First-principles data

crystal & symmetry & case & method & remark & result \\
\hline
Y$_{4}$SnTe$_{4}$ & C2/m & - & MACE-MPA-0 (machine-learned potential) & - & G$_{VRH}$ 24.17 GPa; VRH Young's modulus 58.76 GPa; Poisson's ratio (Hill) 0.215; polycrystalline P-wave velocity 3.490 km/s; transverse wave speed c$_{T}$ in a polycrystalline solid 2.102 km/s; Debye temperature from elastic wave velocities 215.3 K \\
FeCu$_{2}$ & P2$_{1}$/m & - & PET-OMat-S (machine-learned potential) & not the ground state & G$_{VRH}$ 58.29 GPa; VRH Young's modulus 154.2 GPa; maximum phonon frequency at Γ (simulation cell) 262.6 cm⁻¹; Poisson's ratio (Hill) 0.323; polycrystalline P-wave velocity 5.101 km/s; transverse wave speed c$_{T}$ in a polycrystalline solid 2.608 km/s \\
ordered Hf$_{0.5}$Zr$_{0.25}$Ti$_{0.25}$Si & Pm & - & SevenNet-0 (machine-learned potential) & - & G$_{VRH}$ 61.69 GPa; VRH Young's modulus 162.3 GPa; Poisson's ratio (Hill) 0.315; polycrystalline P-wave velocity 5.523 km/s; transverse wave speed c$_{T}$ in a polycrystalline solid 2.868 km/s; Debye temperature from elastic wave velocities 372.8 K \\
InB$_{4}$P$_{2}$As$_{3}$ & Imm2 & - & PET-MAD-S 1.6 (machine-learned potential) & - & G$_{VRH}$ 91.11 GPa; VRH Young's modulus 218.5 GPa; Poisson's ratio (Hill) 0.199; Vickers hardness (empirical model) 13.76 GPa; polycrystalline P-wave velocity 7.002 km/s; transverse wave speed c$_{T}$ in a polycrystalline solid 4.291 km/s \\
NiCr$_{2}$TiO$_{6}$ & R3 & - & PET-OMat-S (machine-learned potential) & - & G$_{VRH}$ 95.16 GPa; VRH Young's modulus 244.3 GPa; elastic stiffness c11 322.6 GPa; elastic stiffness c12 136.1 GPa; elastic stiffness c13 124.8 GPa; elastic stiffness c33 283.9 GPa \\
Co2MnGa & P4/mmm & started as P4/mmm (form 1) & SevenNet-l3i5 (machine-learned potential) & doubtful: it relaxed to a cell whose proportions differ from the given one's by over 8% & G$_{VRH}$ 62.30 GPa; VRH Young's modulus 167.5 GPa; elastic stiffness c11 224.5 GPa; elastic stiffness c12 193.7 GPa; elastic stiffness c13 138.6 GPa; elastic stiffness c33 230.8 GPa \\
WPtSe$_{2}$Te$_{2}$ & P$\bar{3}$m1 & - & rVV10 & doubtful: differences from other cells or methods may come from unequal k-meshes, smearings or other settings & G$_{VRH}$ 23.41 GPa; VRH Young's modulus 59.38 GPa; elastic stiffness c11 118.1 GPa; elastic stiffness c12 29.35 GPa; elastic stiffness c13 29.43 GPa; elastic stiffness c33 36.44 GPa \\
CuGa$_{4}$AlTe$_{8}$ & P$\bar{4}$2m & - & PET-OMat-S (machine-learned potential) & - & G$_{VRH}$ 17.74 GPa; VRH Young's modulus 44.20 GPa; elastic stiffness c11 44.36 GPa; elastic stiffness c12 22.84 GPa; elastic stiffness c13 20.76 GPa; elastic stiffness c33 43.23 GPa \\
Ba$_{2}$CaTcO$_{6}$ & I4/m & - & PET-OMat-S (machine-learned potential) & - & G$_{VRH}$ 56.32 GPa; VRH Young's modulus 144.4 GPa; elastic stiffness c11 183.2 GPa; elastic stiffness c12 82.71 GPa; elastic stiffness c13 65.19 GPa; elastic stiffness c33 201.2 GPa \\
CoAl$_{8}$ & I4/mmm & - & PET-OMat-S (machine-learned potential) & doubtful: the cell is unstable against strain in DFT & G$_{VRH}$ 21.66 GPa; VRH Young's modulus 60.35 GPa; elastic stiffness c11 117.2 GPa; elastic stiffness c12 96.17 GPa; elastic stiffness c13 69.75 GPa; elastic stiffness c33 142.3 GPa \\
Au$_{4}$Bi$_{3}$Sb & I4/mmm & - & PET-OMat-S (machine-learned potential) & - & G$_{VRH}$ 15.09 GPa; VRH Young's modulus 42.40 GPa; elastic stiffness c11 142.7 GPa; elastic stiffness c12 39.57 GPa; elastic stiffness c13 40.05 GPa; elastic stiffness c33 145.2 GPa \\
Co$_{2}$CuSn & Fm$\bar{3}$m & - & SevenNet-0 (machine-learned potential) & - & G$_{VRH}$ 27.70 GPa; VRH Young's modulus 78.98 GPa; elastic stiffness c11 186.1 GPa; elastic stiffness c12 172.0 GPa; elastic stiffness c44 62.44 GPa; Poisson's ratio (Hill) 0.425 \\